Ti3Bi [Pm-3n] by PET-OMAD-S (machine-learned potential) (remark: without LO-TO splitting) => highest phonon wavenumber at q = 0 (without LO–TO splitting) 277 cm⁻¹
Ga₂PAs [P3m1, No. 156], +1.12% shear deformation between [112̄0] and [11̄00] by HSE06 => softest optical mode frequency at q = 0 (negative if unstable) 43.31 cm⁻¹
Li₂ClBr [P4̄m2, No. 115] by PBEsol => static ε_r 4.7
InAu₂Sb [R3̄m, No. 166] by RPA@r2SCAN => heat of formation -0.03 eV atom⁻¹
HfTiSe₄ [C2/c, No. 15] by HSE06 => calculated energy band gap 0.55 eV
Be₂Si₂Bi₃Sb [C2, No. 5] by r²SCAN => heat of formation 0.23 eV atom⁻¹
CoMo₃ [Immm, No. 71], uniaxial strain ∥ [001]: +1% by EAM (force field) => softest optical mode frequency at q = 0 (negative if unstable) 135.3 cm⁻¹
Sn2Pb3S2Te3 [Cm] by r²SCAN => heat of formation -0.46 eV atom⁻¹
KNa2PO3S [Cm] by MACE-MPA-0 (machine-learned potential) => softest optical mode frequency at q = 0 (negative if unstable) 77.75 cm⁻¹
InB₃Sb₂As₂ [Amm2, No. 38] by HSE06 => softest optical mode frequency at q = 0 (negative if unstable) -44.27 cm⁻¹
Cs₃F₂Br [P3̄m1, No. 164] by PBEsol+D3 => cell volume per atom 30.7 Å3/atom
TiAl₂Si₂ [P3̄m1, No. 164] by LDA => electronic DOS in a window of about ±0.2 eV centered on the Fermi energy 0.317 states/eV per atom
CdZnHg₂Se₃Te [Cm, No. 8] by r²SCAN => cell volume per atom 29.1 Å3/atom
YAg2Zn2 [I4/mmm], -1.2% biaxial strain in the (110) plane by PBEsol => cell volume per atom 18.4 Å3/atom
ScAl₂N₃ [P3m1, No. 156], external pressure of 16 GPa by HSE06 => calculated E_g (direct) 4.332 eV
InGaB₃As₅ [Cm, No. 8] by PET-MAD-S 1.6 (machine-learned potential) => isotropic shear modulus μ (Hill approximation) 66.03 GPa, VRH Young's modulus 161.0 GPa, max. Γ phonon freq. (computed cell) 602.2 cm⁻¹, mixing enthalpy with respect to Imm2 InGa₄As₅ and Imm2 InB₄As₅ 66.39 meV per atom, Poisson's ratio (Voigt–Reuss–Hill average) 0.219, calculated Vickers hardness (empirical relation) 9.971 GPa
Al₂PSb [Pmc2₁, No. 26] by PET-OMat-S (machine-learned potential) => heat of formation -0.34 eV atom⁻¹
CeSH [P6₃/mmc, No. 194], at the lattice parameters of CeSeH by r²SCAN => largest on-site spin moment 0.923 Bohr magnetons
In₂Al₂NAs₃ [P3m1, No. 156] by GFN1-xTB (tight binding) (remark: without LO-TO splitting) => highest phonon wavenumber at q = 0 (without LO–TO splitting) 442 cm⁻¹
Mg₂Cu₃Zn₃ [Amm2, No. 38] by vdW-DF2 (remark: doubtful: this method may have relaxed the cell to another structure than the given one) => cell volume per atom 16.4 Å3/atom
Au₂AgPd₃In₂ [C222, No. 21] by r²SCAN => softest optical mode frequency at q = 0 (negative if unstable) 45.62 cm⁻¹
Hf3Cu2Zn [P4/mmm] by r²SCAN => heat of formation -0.14 eV atom⁻¹
CsBaF₃ [R3c, No. 161] by r²SCAN => heat of formation -3.59 eV atom⁻¹
KTiF2Cl2 [P4/mmm] by r²SCAN => lattice parameter a 3.911 Å, c 8.257 Å, mass density 2.575 g/cm^3, average nearest-neighbor distance ⟨d_NN⟩ 2.331 Å, avg. NN distance (Cl) 2.438 Å